Q: What does PBE+D3(BJ) give for an ultrathin sheet of S2Se2SnTi in P2/m (1-layer-thick film)?
A: The cleavage energy Ecl is 0.40 J/m2.

Task: estimate the PBE result for the hexagonal close-packed Ti (0001) surface (t_film = 13.9 Å).
Answer: E_surf 1.97 J/m2
Experiment gives Ti (P63/mmc) a mean surface energy of 1.7 J/m².

Task: estimate the PBE result for AlB2-type B2Zr in P6/mmm (remark: doubtful: it includes the strain energy of another functional's geometry).
Answer: ΔHf -1.00 eV atom⁻¹
In experiments on B2Zr (P6/mmm), the formation enthalpy is -322.6 kJ/mol (single crystal, 298.15 K, recommended value).

Task: estimate the HSE06@PBE result for a neutral Te vacancy (V(Te)) (site 7 of 7) in ordered W0.25Mo0.75Se0.25Te1.75 in P3m1 (36-atom supercell).
Answer: calculated max. energy gap near EF 0.914 eV and calculated HOMO-LUMO gap 0.914 eV

Task: estimate the HSE06@PBE result for an ultrathin sheet of HfSSe in C2/m (3-layer-thick film).
Answer: calculated energy band gap 1.26 eV

Task: estimate the SevenNet-l3i5 (machine-learned potential) result for the AsGaPTl (11-20) surface in R3m (t_film = 4.1 Å).
Answer: E_surf 0.34 J/m2

Task: estimate the PBE+D3(BJ) result for a neutral Al self-interstitial (Al(i)) in AlSbSe3 in P3m1 (35-atom supercell).
Answer: calculated max. energy gap near EF 0.684 eV and calculated HOMO-LUMO gap 0.000 eV

Q: What does HSE06@PBE give for Cd3MgO6Zn2 in C2?
A: The calculated energy band gap is 1.81 eV.

Q: What does PET-MAD-S 1.6 (machine-learned potential) give for the orthorhombic PtSi (001) surface (t_film = 14.8 Å)?
A: The E_surf is 1.59 J/m2.

Task: estimate the LDA result for Ga incorporated on the Si sublattice (Ga(Si)) (site 1 of 2) in Ge2Si in P3m1 (+4.5% biaxial strain in the (0001) plane (cubic {111}), 1 in 8 substituted) (remark: doubtful: it includes the strain energy of another functional's geometry).
Answer: substitutional energy 0.13 eV

Q: What does LDA give for a neutral Al vacancy (V(Al)) in ordered In0.5Al0.5Sb in P3m1 (vs. pure elements, 36 atoms/cell) (remark: doubtful: it includes the strain energy of another functional's geometry)?
A: The formation enthalpy is 2.43 eV.

Task: estimate the HSE06@PBE result for a sheet of Sb2Se3 in Pnma (2 layers).
Answer: calculated energy band gap 1.22 eV
In experiments on bulk Sb2Se3 (Pnma), the band gap is 1.2 eV (300 K).